Simulation summary

Compound	Space group	Functional	Enthalpy of formation [eV per atom]	lab value
α-GeTe	R3m	r2SCAN+rVV10	-0.04	formation enthalpy -33.5 kJ/mol, or -0.174 eV/atom